Calculated properties

monoclinic lutetium yttrium oxide (LuY$_{3}$O$_{6}$) in C2, No. 5
functional: r²SCAN
elastic stiffness C46: -0.6 GPa

tetragonal copper indium aluminum sulfide (Cu$_{2}$InAlS$_{4}$) in I$\bar{4}$, No. 82
functional: r²SCAN
elastic stiffness C16: -0.7 GPa

monoclinic Al$_{7}$BN$_{8}$ in Cm, No. 8
functional: r²SCAN
elastic stiffness C11: 415 GPa
elastic stiffness C12: 110 GPa
elastic stiffness C13: 114 GPa
elastic stiffness C22: 422 GPa
elastic stiffness C23: 141 GPa
elastic stiffness C33: 429 GPa

rhombohedral cesium strontium tin selenide (Cs$_{4}$SrSn$_{3}$Se$_{9}$) in R3, No. 146
functional: r2SCAN+rVV10 and r2SCAN
elastic stiffness C15: -1.3 GPa

hexagonal Ba$_{3}$V$_{2}$O$_{3}$S$_{4}$ in P6$_{3}$, No. 173
functional: r2SCAN and PBEsol+U
elastic stiffness C11: 72.5 GPa
elastic stiffness C12: 41.3 GPa
elastic stiffness C13: 31.6 GPa
elastic stiffness C33: 90.3 GPa
elastic stiffness C44: 23.0 GPa

monoclinic P$_{2}$Te$_{2}$O$_{9}$ in Cc, No. 9
functional: r²SCAN
elastic stiffness C44: 44.3 GPa
elastic stiffness C55: 44.7 GPa
elastic stiffness C66: 46.6 GPa
elastic stiffness C15: -17.9 GPa
elastic stiffness C25: -1.3 GPa
elastic stiffness C35: -5.5 GPa

Al2TiO5 in Cmc21
functional: r²SCAN
elastic stiffness C44: 85.8 GPa
elastic stiffness C55: 139 GPa
elastic stiffness C66: 77.7 GPa

hexagonal La$_{3}$AuSiSe$_{7}$ in P6$_{3}$, No. 173
functional: r2SCAN+rVV10 and r2SCAN
elastic stiffness C11: 102 GPa
elastic stiffness C12: 35.8 GPa
elastic stiffness C13: 41.1 GPa
elastic stiffness C33: 105 GPa
elastic stiffness C44: 29.7 GPa

monoclinic lead zirconium titanium oxide (Pb$_{4}$Zr$_{3}$TiO$_{12}$) in Pm, No. 6
functional: r²SCAN
elastic stiffness C46: 12.7 GPa

orthorhombic potassium strontium cadmium antimonide (K$_{2}$SrCdSb$_{2}$) in Pmc2$_{1}$, No. 26
functional: r2SCAN+rVV10 and r2SCAN
elastic stiffness C11: 56.6 GPa
elastic stiffness C12: 19.7 GPa
elastic stiffness C13: 16.7 GPa
elastic stiffness C22: 49.3 GPa
elastic stiffness C23: 13.7 GPa
elastic stiffness C33: 42.8 GPa

Sr2ZnSnS5 in Cmc21
functional: r²SCAN
elastic stiffness C11: 113 GPa
elastic stiffness C12: 28.9 GPa
elastic stiffness C13: 26.6 GPa
elastic stiffness C22: 76.0 GPa
elastic stiffness C23: 43.0 GPa
elastic stiffness C33: 51.0 GPa

orthorhombic Zn$_{2}$GaO$_{2}$N in Cmc2$_{1}$, No. 36
functional: r²SCAN
elastic stiffness C44: 54.6 GPa
elastic stiffness C55: 49.2 GPa
elastic stiffness C66: 54.6 GPa

CuAlGeS4 in I-4
functional: r²SCAN
elastic stiffness C11: 79.3 GPa
elastic stiffness C12: 36.1 GPa
elastic stiffness C13: 40.5 GPa
elastic stiffness C33: 85.0 GPa
elastic stiffness C44: 44.7 GPa
elastic stiffness C66: 47.2 GPa

tetragonal cadmium zinc telluride (CdZnTe$_{2}$) in I$\bar{4}$2d, No. 122
functional: r2SCAN+rVV10 and r2SCAN
elastic stiffness C11: 63.4 GPa
elastic stiffness C12: 39.9 GPa
elastic stiffness C13: 39.7 GPa
elastic stiffness C33: 60.9 GPa
elastic stiffness C44: 25.6 GPa
elastic stiffness C66: 25.5 GPa

tetragonal silver gold aluminum telluride (AgAuAl$_{2}$Te$_{4}$) in I$\bar{4}$2m, No. 121
functional: r2SCAN+rVV10 and r2SCAN
elastic stiffness C11: 68.0 GPa
elastic stiffness C12: 48.5 GPa
elastic stiffness C13: 47.1 GPa
elastic stiffness C33: 71.7 GPa
elastic stiffness C44: 20.5 GPa
elastic stiffness C66: 25.4 GPa

monoclinic KLaGeS$_{4}$ in P2$_{1}$, No. 4
functional: r2SCAN+rVV10 and r2SCAN
elastic stiffness C46: -0.5 GPa

orthorhombic SiO$_{2}$ in C222$_{1}$, No. 20
functional: r²SCAN
elastic stiffness C11: 65.4 GPa
elastic stiffness C12: -7.3 GPa
elastic stiffness C13: -28.1 GPa
elastic stiffness C22: 79.1 GPa
elastic stiffness C23: 27.1 GPa
elastic stiffness C33: 69.7 GPa

monoclinic C$_{8}$H$_{4}$O$_{4}$Sn in C2, No. 5
functional: r2SCAN+rVV10 and r2SCAN
elastic stiffness C11: 61.3 GPa
elastic stiffness C12: 10.6 GPa
elastic stiffness C13: 12.0 GPa
elastic stiffness C22: 20.1 GPa
elastic stiffness C23: 12.4 GPa
elastic stiffness C33: 18.5 GPa

tetragonal magnesium gallium tin arsenide (MgGa$_{2}$SnAs$_{4}$) in I$\bar{4}$2m, No. 121
functional: r2SCAN+rVV10 and r2SCAN
elastic stiffness C11: 91.2 GPa
elastic stiffness C12: 49.4 GPa
elastic stiffness C13: 49.1 GPa
elastic stiffness C33: 98.2 GPa
elastic stiffness C44: 42.6 GPa
elastic stiffness C66: 44.2 GPa

rhombohedral Zn$_{2}$FeSbO$_{6}$ in R3, No. 146
functional: r2SCAN+U and HSE06
elastic stiffness C15: 3.1 GPa

monoclinic NaGdCoWO$_{6}$ in P2$_{1}$, No. 4
functional: r2SCAN+U and HSE06
elastic stiffness C46: -0.4 GPa

orthorhombic BaGe$_{6}$N$_{8}$ in Imm2, No. 44
functional: r²SCAN
elastic stiffness C44: 56.6 GPa
elastic stiffness C55: 101 GPa
elastic stiffness C66: 64.3 GPa

monoclinic Nb$_{2}$Si$_{2}$O$_{8}$(SO$_{4}$) in Cc, No. 9
functional: r²SCAN
elastic stiffness C44: 44.8 GPa
elastic stiffness C55: 45.9 GPa
elastic stiffness C66: 52.3 GPa
elastic stiffness C15: -2.6 GPa
elastic stiffness C25: -15.5 GPa
elastic stiffness C35: -10.0 GPa

Sr2MgBiSb in Cmc21
functional: r2SCAN+rVV10 and r2SCAN
elastic stiffness C11: 78.1 GPa
elastic stiffness C12: 25.4 GPa
elastic stiffness C13: 24.1 GPa
elastic stiffness C22: 57.7 GPa
elastic stiffness C23: 21.9 GPa
elastic stiffness C33: 38.1 GPa